First-principles data

Q: What does DFT-PBEsol give for stannite-type Cu₂HgGeS₄ (uniaxial strain ∥ [110]: -2.25%, transverse dimensions constant) (remark: without LO-TO splitting)?
A: The highest zone-center phonon frequency is 381 cm-1.